According to r2SCAN meta-GGA, Ag2ZnIn (P4/mmm) has a heat of formation of 0.0 eV atom⁻¹. According to r2SCAN meta-GGA, Sr2RhTiO6 (Fm-3m) has a mean local plus induced spin moment per Rh atom of 0.99 μB. According to HSE06 hybrid DFT, MnIrGe2 (P21) has a calculated band-gap energy of 0.0 eV. At the r2SCAN+rVV10 level, TlAlPo2 (I4/mcm) shows a calculated smallest direct gap of 0.50 eV and a calculated band gap with SOC of 0.08 eV. At the HSE06 hybrid DFT level, Ba2SnSe3F2 (Pnma) shows a calculated smallest direct gap of 2.78 eV, a calculated band gap with SOC of 2.63 eV and a calculated direct band gap with SOC of 2.63 eV. As measured, Ba2SnSe3F2 (orthorhombic) has a band gap of 2.49 eV. At the r2SCAN with spin–orbit coupling level, potassium diiodoaurate(I) (KAuI2) (R-3m) shows a VB spin splitting of 0.00 meV, a linear spin-splitting coefficient for holes of 0.00 eV Å, a conduction-electron spin splitting of 0.00 meV and a SOC-induced spin-splitting parameter α (conduction band) of 0.00 eV Å. At the r2SCAN meta-GGA level, Ru4Pt3 (I4/mmm) shows a shear modulus G of 159 GPa, a modulus of elasticity of 406 GPa, a Poisson ratio (ν) of 0.28, a density of 16.5 g cm⁻³, a bulk modulus (K) of 302 GPa and a Ranganathan–Ostoja-Starzewski anisotropy index of 0.28. According to r2SCAN meta-GGA, ScZr2Ti3N6 (C2/m) has a mean Sc Bader volume of 8.5 Å^3, a mean Zr Bader volume of 10.9 Å^3, a mean Ti Bader volume of 8.1 Å^3 and a mean N Bader volume of 12.2 Å^3. At the r2SCAN meta-GGA level, Ca12Zn5In (Immm) shows a bulk modulus of 26 GPa. At the r2SCAN+rVV10 level, BaAgScTe3 (P21/m) shows a splitting of the top two valence bands of 0.11 eV. According to r2SCAN meta-GGA, LaMnNi2 (R-3m) has an ε2 at 0.5 eV excluding the intraband (Drude) term of 67, an ε2 at 0.75 eV excluding the intraband (Drude) term of 42, an ε2 at 1 eV excluding the intraband (Drude) term of 33, an ε2 at 1.25 eV excluding the intraband (Drude) term of 28, an ε2 at 1.5 eV excluding the intraband (Drude) term of 26 and an ε2 at 2 eV excluding the intraband (Drude) term of 20. At the r2SCAN meta-GGA level, La2GaSi2 (Immm) shows a shear modulus G of 39.0 GPa, a modulus of elasticity of 97.9 GPa, a Poisson ratio (ν) of 0.25, a density of 5.65 g cm⁻³, a bulk modulus (K) of 62.6 GPa and a Ranganathan–Ostoja-Starzewski anisotropy index of 0.70. At the r2SCAN+U+rVV10 level, Cu2CoBr4 (I-42m) shows a net spin moment of 0.0 μB per atom. According to r2SCAN meta-GGA, plutonium disulfide (PuS2) (P4/nmm) has a calculated band-gap energy of 0.0 eV. At the r2SCAN meta-GGA level, Zn2CrN3 (Cmc21) shows a net spin moment of 0.2 μB per atom. According to r2SCAN meta-GGA, Ag4AuIn (Cmmm) (remark: metallic, and in good metals electrons carry most of the heat) has a bulk/shear modulus ratio of 3.96, a longitudinal elastic wave velocity (vl) of 3.47 km s⁻¹, a shear sound velocity of 1.51 km s⁻¹, an average sound speed v_avg of 1.70 km s⁻¹, a Debye temperature of 193 K and a minimum lattice thermal conductivity of 0.52 W/m-K.